Computed values

Formula; Symmetry; Theory; Colour CIELAB (L*); Colour CIELAB (a*); Colour CIELAB (b*); Colour CIELAB (C*)
Au4HgP10; R3m; r2SCAN; 66; 3; -5; 6
rhombohedral intermetallic Y3Pt7Cu2; R-3m, no. 166; r2SCAN; 82; -1; -1; 1
Zr2NbC3; Pnma; r2SCAN; 68; -2; -3; 4
monoclinic zirconium niobium nickel phosphide ZrNbNiP; P21/m, no. 11; r2SCAN; 74; 1; -3; 3
orthorhombic intermetallic PdCuAg2; Pmma, no. 51; r2SCAN; 83; 0.00; 5; 5
BaNiPdAs2; I-4m2; r2SCAN; 61; 6; -4; 7
Y2IrCuGa4; Amm2; r2SCAN; 77; -1; 6; 6
monoclinic intermetallic Ba2AgAl2; C2/c, no. 15; r2SCAN; 77; -2; 3; 3
monoclinic intermetallic Ca8Pd2Sn; C2/m, no. 12; r2SCAN; 78; 1; 9; 9
cubic hafnium rhodium boride Hf2Rh6B; Fm-3m, no. 225; r2SCAN; 75; 2; -3; 4
monoclinic barium gallium bismuth arsenide Ba2GaBiAs; P21/m, no. 11; r2SCAN+rVV10; 63; 1; -6; 7
Ti4ZnC2; Cmcm; r2SCAN; 73; 1; 1; 2